Calculated properties

## amorphous SiO₂ with a surface OH density of 4.1 nm⁻², band of the Si-O stretch of OH bonded to Si (mixed with the bend of OH bonded to Si; motion of the slab's own bonds; the higher in wavenumber of 2 such; one mode per cell) at the reacting site before the step O-H* + SiMe3(NEt2) → O-SiMe2(NEt2)* + CH4, slab model with a cell area of 1.5 nm²
rev-vdW-DF2 results
remark: one small patch, and a learned potential made the glass
avg. bond length (stretching bonds): 1.607 Å